DFT results

| crystal | symmetry | case | method | remark | surface energy [J/m²] |
|---|---|---|---|---|---|
| Y₄PtIn₃ | P4/mmm | (110) facet, 10.0 Å thick film | PET-OMAD-S (machine-learned potential) | - | 0.89 |
| AuCu3-type YbTl₃ | - | (111) facet, 8.2 Å thick film | r2SCAN | - | 0.51 |
| AuGaS₂ | R-3m | (11-20) facet, 7.2 Å thick film | SevenNet-0 (machine-learned potential) | - | 0.07 |
| SrMgAu | Pnma | (001) facet, 17.8 Å thick film | MS1 | doubtful: it includes the strain energy of another functional's geometry | 0.68 |
| Mg₂Y₃Ag | P4/mmm | (110) facet, 5.2 Å thick film | HSE06 | doubtful: it includes the strain energy of another functional's geometry | 1.02 |
| Ba₂NiN₂ | I4/mmm | (001) facet, 12.6 Å thick film | r2SCAN | - | 0.56 |
| TaCo₈ | I4/mmm | (101) facet, 9.6 Å thick film | EAM (force field) | - | 2.23 |
| LaIrRhAs₂ | P4/nmm | (100) facet, 8.6 Å thick film | HISS | doubtful: it includes the strain energy of another functional's geometry | 1.09 |